First-principles data

* the aqueous cleavage of the Si-O bond of SiF3-OSi(OH)3 (a cluster model of SiO2) by F⁻, 4 further explicit waters, etchant at 1 mol/L, associative path: ωB97M-V/C-PCM//B3LYP-D4 (remark: this method missed its lab check) free energy of the adduct INT4 relative to the isolated reactants at 25 °C -24.2 kJ mol⁻¹, G_rel of the 5th TS (Si-O bond scission, T = 25 °C, referenced to separated reactants) -18.7 kJ mol⁻¹, Gibbs free energy of the product complex relative to the separated reactants at 25 °C -39.7 kJ mol⁻¹